Computed values

- TaMn2Ge (P4/mmm): DFT (r2SCAN) mean density of states in a window of roughly ±0.4 eV centred on E_F 0.457 states/eV per atom, largest atomic spin magnetic moment 0.653 Bohr magnetons
- rock-salt HfN (Fm-3m): DFT (PBEsol) mean density of states in a window of roughly ±0.4 eV centred on E_F 0.305 states/eV per atom